First-principles data

## CdIn₃GeN₅ (space group C222₁)
r2SCAN results
cohesive energy: 3.69 eV/atom